Calculated properties

crystal	space group	case	method	electronic density of states near the Fermi level (within about 0.4 eV) [states/eV per atom]
Al4GaIr5	P4/mmm	neutral V_Al center (site 2 of 2), simulation box of 40 atoms	DFT-r2SCAN	0.145
Cr3Si	Pm-3n	Ag_Cr center, 1/24 substitution	DFT-HSE06	0.512